Computed values

* NiSi in Pnma, antisite disorder, long-range order parameter 0.50, where 1 is ordered and 0 random, atoms at rest, averaged over directions: PBEsol + Kubo-Greenwood (remark: not checked against measurements; the lattice partly rebuilt itself on relaxing; a cell changed shape, which a film might not allow) electrical resistivity in the T → 0 limit 153 micro-ohm cm
* orthorhombic PtSi in Pnma, randomly distributed Si_Pt substitutional defects, concentration 24% on the platinum sublattice, 12.0 per 100 sites overall, frozen ions, orientationally averaged: LDA + Kubo-Greenwood on PBEsol geometries (remark: not checked against measurements; the perfect host distorts too; part may come from the host's own distortion; the lattice partly rebuilt itself on relaxing; a cell changed shape, which a film might not allow; not fully relaxed) electrical resistivity in the T → 0 limit 203 micro-ohm cm, residual resistivity per unit defect concentration 17 μΩ cm per % of sites
* hexagonal NbSi2 in P6_222, Si lattice sites left vacant at random, concentration 5% on the silicon sublattice, 3.2 per 100 sites overall, frozen ions, orientationally averaged: PBEsol + Kubo-Greenwood (remark: not checked against measurements) electrical resistivity in the T → 0 limit 129 micro-ohm cm, residual resistivity per unit defect concentration 41 μΩ cm per % of sites
* HfN in Fm-3m, randomly placed Al atoms on Hf sites, 12.0 per 100 lattice sites, or 24% of the Hf sites, atoms at rest, averaged over directions: LDA + Kubo-Greenwood on PBEsol geometries (remark: not checked against measurements) electrical resistivity in the T → 0 limit 71.1 micro-ohm cm, residual resistivity per unit defect concentration 5.9 μΩ cm per % of sites